Computed values

[TM] TaTi2Fe3Co3Si3 (Imm2, #44) (remark: doubtful: it includes the strain energy of another functional's geometry): ΔE_mix vs. F-43m TiFeCoSi and F-43m TaFeCoSi = 3.721 meV per atom